DFT results

Calculations on a nearest-neighbor Ba_{Hf}–Vac_{O} pair in monoclinic hafnium dioxide in P2_1/c (charge 0, on the O site with 3 Hf at 2.04 to 2.14 Å, atom: O with 2 Hf at 1.95 to 2.05 Å and 1 Ba at 2.38 Å, 2.4 Å from the defect) with DFT (r2SCAN) yield an O Bader charge q (ground state) of -1.28 e and a Bader charge difference Δq of O (defective minus pristine crystal) of 0.01 e.